DFT results

Compound  Symmetry  Theory  Plasma energy ħω_p along a [eV]  ħω_p,c [eV]
LaCo2B2  I4/mmm  r2SCAN  3.6  4.2